Computed values

r²SCAN + Landauer transport run on Σ25 (534)[11-2] symmetric tilt grain boundary in fcc Ir (remark: this method missed its lab check; may not be converged) finished: RA = 0.587 fΩ m², average reflection probability R = 53.2 %, Landauer G/A = 0.9064 ×10¹⁵ S/m²
PBEsol + SOC + Landauer transport run on fcc Ir(111) / D022 Al3Nb(112) junction, bottom layer named first, 13:3 surface-cell coincidence, residual strain ≤ 2.2%, close-packed rows at 21° to those of the preceding crystal (remark: the same calculation in r2SCAN missed its lab check on sharp joins of pure metals; an idealized interface; sensitive to the cell, as the crystal has few channels) finished: RA = 8.06 fΩ m², 1 − T̄ for electrons incident from the lower Ir (T̄ = mean transmission probability) = 95.9 %, mean R for electrons entering the interface from the upper Al₃Nb = 23.9 %, Landauer G/A = 0.07435 ×10¹⁵ S/m²
r²SCAN + Landauer transport run on asymmetric 68° grain boundary (6 1 -13)/(-6 5 -7) in D022 Al3Ti (remark: this method missed its lab check on pure metals' clean boundaries) finished: RA = 2.40 fΩ m², electron reflection coefficient R (mean), (6 1 1̄3) side incidence = 56.5 %, electron reflection coefficient R (mean), (6̄ 5 7̄) side incidence = 54.7 %, Landauer G/A = 0.2317 ×10¹⁵ S/m²
r²SCAN + Landauer transport run on fcc Ir(111) / Si-terminated fluorite CoSi2(111) junction, bottom layer named first, 13:7 surface-cell coincidence, residual strain ≤ 0.7%, close-packed rows at 5° to those of the preceding crystal (remark: this method missed its lab check on sharp joins of pure metals; an idealized interface) finished: RA = 1.44 fΩ m², 1 − T̄ for electrons incident from the lower Ir (T̄ = mean transmission probability) = 76.8 %, mean R for electrons entering the interface from the upper CoSi₂ = 47.6 %, Landauer G/A = 0.4324 ×10¹⁵ S/m²
LAK + Landauer transport run on asymmetric 51.7° grain boundary (6 -8 5)/(2 0 -1) (Σ25) in CsCl-type RuAl (remark: the same calculation in r2SCAN missed its lab check on pure metals' clean boundaries; a form of nearly equal energy has another resistance) finished: RA = 1.51 fΩ m², electron reflection coefficient R (mean), (6 8̄ 5) side incidence = 67.8 %, electron reflection coefficient R (mean), (2 0 1̄) side incidence = 66.7 %, Landauer G/A = 0.4443 ×10¹⁵ S/m²
r²SCAN + Landauer transport run on Mo/TiN/Mo trilayer of bcc Mo(110) and approximately 10 Å of TiN quenched from the melt, mean value from 3 small supercells, layers from the bottom up, close-packed rows in parallel (remark: this method missed its lab check on sharp joins of pure metals; a learned potential made the glass; the film has reacted with the leads) finished: RA = 3.99 fΩ m²
r²SCAN + Landauer transport run on C2/m CuAl(010) / 4 atomic planes of hcp Ru(0001) / C2/m CuAl(010) junction, layers named in order from the bottom, domain matching 1:11:1 in surface cells, strain within 3.5%, close-packed rows offset in azimuth by 5° then 5° relative to the preceding layer (remark: this method missed its lab check on sharp joins of pure metals; an idealized interface) finished: RA = 3.59 fΩ m², average reflection probability R = 69.1 %, Landauer G/A = 0.1927 ×10¹⁵ S/m²
r²SCAN + Landauer transport run on fcc Ir(111) / ~10 Å melt-quenched TiN / fcc Ir(111) junction, mean of 3 small samples, listed from the bottom up, close-packed rows parallel, the two leads aligned (remark: this method missed its lab check on sharp joins of pure metals; a learned potential made the glass; the film is partly ordered) finished: RA = 4.96 fΩ m²
LAK + Landauer transport run on MoSi₂ (C11b) (312) twin boundary (remark: the same calculation in r2SCAN missed its lab check on pure metals' clean boundaries; sensitive to the cell, as the crystal has few channels) finished: RA = 7.80 fΩ m², average reflection probability R = 45.9 %, Landauer G/A = 0.05885 ×10¹⁵ S/m²
PBEsol + SOC + Landauer transport run on Σ43 (335)[1-10] symmetric tilt grain boundary in rock-salt TaC (remark: the same calculation in r2SCAN missed its lab check on pure metals' clean boundaries) finished: RA = 1.13 fΩ m², average reflection probability R = 55.8 %, Landauer G/A = 0.4945 ×10¹⁵ S/m²
r²SCAN + Landauer transport run on Mo/W₂N/Mo trilayer of bcc Mo(110) and approximately 10 Å of W₂N quenched from the melt, mean value from 3 small supercells, layers from the bottom up, close-packed rows in parallel (remark: this method missed its lab check on sharp joins of pure metals; a learned potential made the glass; the film has reacted with the leads) finished: RA = 3.10 fΩ m²
r²SCAN + Landauer transport run on θ-CuAl₂(110) homojunction with Al/Al₂ terminations and an interfacial F coverage of 8.2 atoms nm⁻², bottom layer named first, in-plane close-packed directions parallel (remark: this method missed its lab check on sharp joins of pure metals; an idealized interface) finished: RA = 1.23 fΩ m², average reflection probability R = 52.5 %, Landauer G/A = 0.4254 ×10¹⁵ S/m²